Calculated properties

The band of the Al-O stretch of OH bonded to Al (mixed with the motion of the slab's own bonds; 2 modes per cell) at the reacting site after the step O-H* + SiMe3(NMe2) → O-SiMe3* + HNMe2 on (10-10) surface of AlN with one OH group bonded to each outermost aluminum and one hydrogen atom to each outermost nitrogen (supercell cross-section 0.9 nm²) was studied in rev-vdW-DF2 (remark: not checked against measurements; the product may have lower forms), where its IIR per cell (E ⊥ surface) equals 45 km/mol.
Within transition-state theory on RPBE-D3(0) on r2SCAN+rVV10 geometries, one Si atom on unsupported pristine single-layer graphene (remark: not checked against measurements; bonds of the sheet break open; the atom probably desorbs more easily than it passes; assumes that the spin changes freely; rough, by a factor of ten or more; no tunnelling) is found to have a log10 of the hopping rate in 1/s over the barrier through the sheet, from the landing position at 25 °C of -90.8 and a log10 of the hopping rate in 1/s over the barrier through the sheet, from the landing position at 400 °C of -33.8.